Crystal & Space group & Case & observed & Theory & Remark & Result \\
\hline
KVSe2 & P63/mmc & (11-20) surface, 3.5 Å film & - & r²SCAN & doubtful: the cells may differ in a second way, such as a distortion that only some of them made, so their differences needn't come from the stated change & electron affinity (EA) 3.45 eV \\
FeTa2O6 (iron(II) tantalate) & #12 & (010)-oriented surface, d_slab = 5.6 Å & - & PBEsol & - & magnetization M 0.44 μB/atom \\
Pt2RbS3 & #166 & substitutional Co on the Pt site (6-fold site), site fraction 1/8 & - & HSE06 & doubtful & net spin magnetization integrated over the cell 0.500 μ_B; max. atomic spin moment ms 0.129 μ_B \\
Sc2Y2Ge2N(100) surface & #139 & d_slab = 4.3 Å & - & r²SCAN & - & average nearest-neighbor distance 2.442 Å; geometric slab thickness excluding atomic radii 2.262 Å; smallest interatomic separation 2.149 Å \\
AgPt8(0001) surface & #162 & d_slab = 20.4 Å & - & EAM (force field) & - & surface energy per unit area 2.31 J m⁻² \\
Fe8Al5ZnGe2 & I4mm & middle pair & - & r²SCAN & doubtful: the cells may be in different spin or electronic states, so their differences needn't come from the stated change & pair binding energy (negative = bound) 0.589 eV \\
NiPt2Fe3 & #12 & - & - & PBEsol & - & calculated electronic band gap 0.00 eV \\
Cd6SSe4Te & #5 & - & - & PBEsol & - & heat of formation -0.54 eV atom⁻¹ \\
SnIn2GeTe4 & #10 & - & - & r²SCAN & - & lattice constant a 7.562 Å; lattice constant b 4.397 Å; cell length c 7.598 Å \\
ZnSnCdO3 & #11 & substitutional Ga on the Zn site, site fraction 1/4 & - & r²SCAN+D3(BJ) & - & lattice constant a 5.254 Å; lattice constant b 4.273 Å; cell length c 7.558 Å; average of the 5 shortest interatomic distances from the doping site 1.951 Å; volume change per atom 3.908 % \\
YRb2CsI6 & #146 & substitutional Se on the I site (site 1 of 2), site fraction 1/18 & - & r²SCAN+D3(BJ)-ATM & doubtful: it includes the strain energy of another functional's geometry & energy of substitution 2.01 eV \\
CaSn2S3 & I4/mmm & (110) surface, 5.7 Å film & - & HSEsol & - & E_vac − E_VBM 4.65 eV \\
In4BaSb2 & #12 & - & - & BEEF-vdW & - & near-Fermi-level density of states (DOS, window half-width ≈ 0.4 eV) 0.335 states/eV per atom \\
MnB2TiO6 & #148 & substitutional Al on the B site, 12.5% Al doping & - & AK13 & - & net spin magnetization integrated over the cell 20 μ_B; max. atomic spin moment ms 4.662 μ_B \\
LaCuOTe & P4/nmm & As substituting for Te, 1 in 8 & - & PBEsol & - & energy of substitution 0.38 eV \\
AgRuTi4(110) surface & #123 & d_slab = 8.5 Å & - & r²SCAN & - & surface energy per unit area 2.14 J m⁻² \\
karrooite (MgTi2O5) & Cmcm & Fe substituting for Mg, 1 in 6 & - & PBEsol & - & energy of substitution 4.03 eV \\
RhMnBaP2 & #119 & neutral vacancy on the Ba sublattice, supercell of 25 atoms & - & PBEsol & doubtful & degree of spin polarisation around EF -20.09 %; net spin magnetization integrated over the cell 1.77 μ_B; max. atomic spin moment ms 0.464 μ_B \\
Cu2CaO3 & #59 & - & - & HSEsol+SOC & - & near-Fermi-level density of states (DOS, window half-width ≈ 0.4 eV) 0.200 states/eV per atom \\
BaHfSe3 & Cmcm & (001) surface, 10.4 Å film & - & HSE06 & - & calculated electronic band gap 1.96 eV \\
CoSi (cobalt monosilicide) & #14 & - & CoSi (FeSi type, P213): formation enthalpy = -24 kcal/mol & HSE06 & doubtful: it includes the strain energy of another functional's geometry & heat of formation -0.35 eV atom⁻¹ \\
ZnSiSb2 & I-42d & (110) surface, 12.8 Å film & - & r²SCAN & - & electron affinity (EA) 4.54 eV \\
Pd4Rh & #166 & neutral vacancy on the Pd sublattice (next to 12 Pd), supercell of 35 atoms & - & r²SCAN & - & near-Fermi-level density of states (DOS, window half-width ≈ 0.4 eV) 1.623 states/eV per atom \\
AgRbH2Br4(010) surface & #23 & d_slab = 12.1 Å & - & TASK & - & E_vac − E_VBM 6.19 eV \\
RuB & P-6m2 & - & - & PBEsol+DMFT & - & largest lasting magnetic moment of any d shell in the paramagnetic regime 0.052 μ_B; largest instantaneous d-electron local moment 1.506 μ_B; quasiparticle mass enhancement 1.127 \\
RuNb4 & #12 & - & - & MACE-MPA-0 (machine-learned potential) & - & volume per atom 17.1 Å3/atom \\
RuLiO3(001) surface & #62 & d_slab = 5.0 Å & - & HSE06 & - & calculated electronic band gap 0.00 eV \\
ZrTi3Ge2 & Fmm2 & - & - & PET-OMAD-S (machine-learned potential) & - & stiffness matrix element C44 66.96 GPa; Poisson's ratio νH in the Hill approximation 0.303 \\
V5SeS3 & #8 & - & - & HSE06 & doubtful: it includes the strain energy of another functional's geometry & alloy formation enthalpy from the I4/m parent compounds V5Se4 and V5S4 3.932 meV per atom \\
BaMgGaSn2 & I-4m2 & (100) surface, 7.0 Å film & - & PBEsol & - & work function Φ 3.45 eV \\
BaH4O2Br2(001) surface & #15 & d_slab = 11.4 Å & - & r²SCAN+D3(BJ)-ATM & - & surface energy per unit area 0.29 J m⁻² \\
Nb7C3N4 & #187 & substitutional B on the C site (site 2 of 2), 16.7% B doping & - & HSE06 & - & near-Fermi-level density of states (DOS, window half-width ≈ 0.4 eV) 0.332 states/eV per atom \\